DFT results

IrKH₄ (P4/mmm, no. 123) was studied in r2SCAN, where its net magnetic moment equals 0.00 μB/atom.
Within PBEsol, IrScNaH₆ (F4̄3m, no. 216) is found to have a net magnetic moment of 0.00 μB/atom.
Hg₅Cu₃Zr (I4mm, no. 107) was studied in r2SCAN+rVV10, where its net magnetic moment equals 0.00 μB/atom.
Within r2SCAN, InNi₅P (P4/mmm, no. 123) is found to have a net magnetic moment of 0.00 μB/atom.
AlKAs₂ (P4₂/ncm, no. 138) was studied in r2SCAN+rVV10, where its net magnetic moment equals 0.00 μB/atom.
NiGdB₄ (Cmmm, no. 65) was studied in r2SCAN (remark: the magnetic order is undecided), where its net magnetic moment equals 0.00 μB/atom.
Within r2SCAN, ZrPbTl₂S₄ (C2/c, no. 15) is found to have a net magnetic moment of 0.00 μB/atom.
Within r2SCAN, Nb₂GeB₂ (P6₃/mmc, no. 194) is found to have a net magnetic moment of 0.00 μB/atom.
Within r2SCAN+rVV10, SrI2 (Pnma) is found to have a net magnetic moment of 0.00 μB/atom.
ZnNa₂Te₂ (Ibam, no. 72) was studied in r2SCAN+rVV10, where its net magnetic moment equals 0.00 μB/atom.
Within r2SCAN, OsV₃Hf₂ (R3̄m, no. 166) is found to have a net magnetic moment of 0.00 μB/atom.
Within r2SCAN, AgLiF₄ (Ibam, no. 72) is found to have a net magnetic moment of 0.00 μB/atom.
Within r2SCAN, C11b CuHf₂ is found to have a net magnetic moment of 0.00 μB/atom.
AuPb₂I₇ (P1̄, no. 2) was studied in r2SCAN+rVV10, where its net magnetic moment equals 0.00 μB/atom.
Zn₅CuLi₃ (P3̄m1, no. 164) was studied in r2SCAN, where its net magnetic moment equals 0.00 μB/atom.
RhCoLi₂O₄ (P2/m, no. 10) was studied in PBEsol, where its net magnetic moment equals 0.00 μB/atom.
fcc Cu was studied in r2SCAN, where its net magnetic moment equals 0.00 μB/atom.
Within r2SCAN, Sr₂N (R3̄m, no. 166) is found to have a net magnetic moment of 0.00 μB/atom.
Within r2SCAN, Mn₂SrN₂ (I4/mmm, no. 139) is found to have a net magnetic moment of 0.00 μB/atom.
Within r2SCAN, In₃Zr (Pm3̄m, no. 221) is found to have a net magnetic moment of 0.00 μB/atom.
Within r2SCAN, GaNiCaGe (Cmcm, no. 63) is found to have a net magnetic moment of 0.00 μB/atom.
Within r2SCAN+rVV10, alpha-MnSe (Fm-3m) is found to have a net magnetic moment of 0.00 μB/atom.
Tl3Bi (R-3m) was studied in r2SCAN, where its net magnetic moment equals 0.00 μB/atom.
Within r2SCAN+rVV10, CrRbCl₃ (C2/m, no. 12) is found to have a net magnetic moment of 0.00 μB/atom.
Tb₄Si₃O₁₂ (I4̄3d, no. 220) was studied in r2SCAN (remark: 4f moments left out), where its net magnetic moment equals 0.00 μB/atom.
Within r2SCAN, Cu₂Li₅Si₂ (P3̄m1, no. 164) is found to have a net magnetic moment of 0.00 μB/atom.
Within r2SCAN+rVV10, NbSnCl₇ (Cm, no. 8) is found to have a net magnetic moment of 0.00 μB/atom.
Within r2SCAN+rVV10, Sn₂LiBr₅ (C2/c, no. 15) is found to have a net magnetic moment of 0.00 μB/atom.
Ni₂Mg₂Ca (I4/mmm, no. 139) was studied in r2SCAN, where its net magnetic moment equals 0.00 μB/atom.
Within r2SCAN, Bi₂Sn₂Nb₃Rb (R3̄m, no. 166) is found to have a net magnetic moment of 0.00 μB/atom.
Within PBEsol, Mo4PdP5 (P63/mmc) is found to have a net magnetic moment of 0.00 μB/atom.
NiMgGe₂ (Pbam, no. 55) was studied in r2SCAN, where its net magnetic moment equals 0.00 μB/atom.